DFT results

crystal & system & theory & remark & Sc dopant segregation energy from the center of the film (negative favors segregation) [eV per Sc] \\
\hline
a free-standing (001) film of 6 cation layers cut from polar orthorhombic (Pca21) ZrO2 & polar axis c, 1×2 cell, with 2 × (OH⁻ added on the positive face and H⁺ added on the negative face), doped with 2 Sc for Zr and 1 O vacancy per 53 Å² cell, dopants in the outermost cation layer at the polarization's negative face & r²SCAN on r²SCAN+rVV10 geometries & the same calculation in r2SCAN+rVV10 missed its lab check; the doped film is only metastable with the dopants in the middle; includes a lasting rearrangement of the host with the dopants in the middle; includes a rearrangement of a face with the dopants in the middle & -0.301 \\